{"formula": "low-density amorphous InGaZnO₄ (5.24 g/cm³)", "case": "O atom (neighbours Ga at 1.80 Å (which has 2 O), Ga at 1.86 Å (4 O), Zn at 2.04 Å (4 O); 3.03 Å from the defect) at an O vacancy holding one H (charge 0; as H on metal; the missing O was bonded to 2 Ga and 1 Zn; nearest metals Ga at 2.1 Å, Ga at 2.5 Å, Zn at 2.7 Å, Ga at 3.4 Å and In at 3.4 Å)", "xc": "HSE06 on r²SCAN geometries", "remark": "a learned potential made the glass; this form is never the stable one in HSE06", "site-projected s spin magnetisation (PAW sphere) [electrons]": 0.007, "p-projected spin density integrated over the atomic PAW sphere [electrons]": 0.077}
{"formula": "Ga₂O₃ (amorphous)", "case": "H atom (neighbours Ga at 1.56 Å (which has 2 O); nearest O at 2.41 and 2.59 Å) at an O vacancy with one H 2.1 Å away (charge 0; as H on metal; the missing O was bonded to 3 Ga; the metals nearest to the vacant site are Ga at 1.1 Å, Ga at 1.8 Å, Ga at 3.0 Å, Ga at 3.5 Å and Ga at 3.7 Å)", "xc": "DFT-r2SCAN", "remark": "a learned potential made the glass; this form is never the stable one in HSE06", "site-projected s spin magnetisation (PAW sphere) [electrons]": 0.081}
{"formula": "amorphous Ga-Zn oxide (Ga:Zn = 1:1)", "case": "O atom (neighbours Ga at 1.85 Å (which has 4 O), Ga at 1.86 Å (3 O), Zn at 1.91 Å (4 O); 2.82 Å from the defect) at an O vacancy holding one H (charge 0; as H on metal; the missing O was bonded to 1 Ga and 2 Zn; nearest metals Ga at 1.7 Å, Zn at 2.0 Å, Zn at 2.1 Å, Ga at 2.9 Å and Zn at 3.3 Å)", "xc": "HSE06 on r²SCAN geometries", "remark": "a learned potential made the glass; it may ionize in a larger cell; this form is never the stable one in HSE06", "site-projected s spin magnetisation (PAW sphere) [electrons]": 0.010, "p-projected spin density integrated over the atomic PAW sphere [electrons]": 0.025}
{"formula": "amorphous In-Ga-Zn oxide (In:Ga:Zn = 4:2:3)", "case": "O atom (neighbours Ga at 1.83 Å (which has 3 O), In at 2.11 Å (6 O), In at 2.14 Å (4 O); 2.7 Å from the defect) at an O vacancy with one H 3.5 Å away (charge 0; as H on metal; the missing O was bonded to 1 In, 1 Ga and 2 Zn; the metals nearest to the vacant site are In at 1.7 Å, In at 2.2 Å, In at 2.3 Å, Zn at 2.9 Å and Ga at 3.4 Å)", "xc": "HSE06 on r²SCAN geometries", "remark": "a learned potential made the glass; this form is never the stable one in HSE06", "site-projected s spin magnetisation (PAW sphere) [electrons]": 0.004, "p-projected spin density integrated over the atomic PAW sphere [electrons]": 0.036}